Simulation summary

r2SCAN+rVV10 with HSE06 band edges gives a Hg vacancy in HgCdS2 in #31 (under the most favorable growth conditions for the defect) (remark: further charges may be stable) a formation energy with Fermi level in mid gap of 1.81 eV.

CCSD(T) embedded in RPA+ predicts that Li diffusing interstitially in hexagonal BN (1+ charge state) (remark: this method missed its lab check) has a migration barrier (within the (0 0 1) plane) of 0.46 eV.

r2SCAN+U predicts that the inverse spinel NiGa2O4 (001) surface in #74 (terminated by half a plane of Ga2O4 over Ga) has a filled surface states above valence top of 0.16 eV and a tensile surface stress averaged over directions of -0.1 N/m.

r2SCAN+rVV10 predicts that a chemically disordered alloy of NbSe1.5S1.5 in #11 has a mixing energy of 10.5 meV/atom, an interaction parameter of 0.056 eV per shared site, a density of 5.29 g/cm³ and a volume above Vegard's law of 0.5 %.

r2SCAN+rVV10 with HSE06 band edges predicts that a H vacancy in CaBr2·6H2O in #150 (Wyckoff site 6g, x = 0.1, y = 0.42, z = 0.1, growth conditions minimizing the defect's E_form) has a formation energy with Fermi level at valence band top (charge +1) of 1.12 eV, a formation energy with Fermi level at valence band top (charge 0) of 2.10 eV and a formation energy with Fermi level at valence band top (charge -1) of 3.18 eV.

r2SCAN with HSE06 band edges gives N vacancy in BaSiN2 in Cmce (site 8f at 0 0.1 0.42, in the growth that favours it most) a formation energy with Fermi level at valence band top (charge +3) of -1.47 eV, a formation energy with Fermi level at valence band top (charge +2) of -1.25 eV, a formation energy with Fermi level at valence band top (charge +1) of -0.62 eV, a formation energy with Fermi level at valence band top (charge 0) of 2.38 eV, a formation energy with Fermi level at valence band top (charge -1) of 5.57 eV and a formation energy with Fermi level at valence band top (charge -2) of 9.73 eV.

r²SCAN predicts that Ti as a dilute alloying solute in CaLaCo4B4 in #123 (remark: it replaces Ca; with a chemical potential of -0.37 eV for the replaced atom) has a heat of solution from its element of 0.82 eV.

r2SCAN+rVV10 gives a neutral C vacancy in Na4CP2O7·2H2O in #81 (C-rich) a unrelaxed formation energy of 4.00 eV and a change of net moment of 0.0 μB.

r2SCAN+rVV10 predicts that the Ag2CuAsSe4 (001) surface in #82 (terminated by half a plane of Se over AgCu and, on the other side, terminated by half a plane of Se over AgAs) has a mean surface energy of 0.57 J/m² and a mean tensile surface stress averaged over directions of 0.5 N/m.

r2SCAN+rVV10 with HSE06 band edges gives N on the Te site in SnGeTe2 in #160 (Wyck. 3a, frac. coords. 0 0 0.78, most defect-favoring growth limit) a formation energy with Fermi level at valence band top (charge 0) of 2.28 eV and a formation energy with Fermi level at valence band top (charge -1) of 2.29 eV.

r2SCAN+rVV10 predicts that the (110) surface of Ba(OH)2·H2O in Pmc21 (ending in O (out of OH) over H (out of OH) and BaH) has an outer atoms move out from slab middle (O) of -0.19 Å.

r²SCAN gives the Ni2Si3 (10-10) surface in #194 (terminated by half a plane of Si over NiSi) a work function of 4.89 eV.